Simulation summary

Formula & Case & Functional & Remark & Result \\
\hline
Al(CH₃)₂* + MoCl₅* → Al(CH₃)₂Cl* + MoCl₄* on Mo(111) & - & rev-vdW-DF2 & this method missed its lab check; a lower minimum lies just before the saddle; no saddle was found on the path; further bonds break past the saddle; the top lies below the separated reactants or products & energy of the proposed path's top above the separately adsorbed reactants -0.16 eV \\
heavily N-doped Si₃Ge (P-4m2) with 2.08% substitution on the Si sublattice (7.5×10²⁰ cm⁻³) & ordered alloy, periodic array of neutral dopants, site beside 4 Si, at the undoped r2SCAN lattice, second-lowest competing form, moved to the site beside 2 Si and 2 Ge, site symmetry mm2 & DFT (r2SCAN) & not checked against measurements & energy relative to the preferred form with site symmetry m 0.37 eV; mean nearest-neighbor distance of N 2.094 Å; shortest nearest-neighbor distance of N 1.938 Å; longest nearest-neighbor distance of N 2.250 Å; displacement of N from the lattice site 0.11 Å \\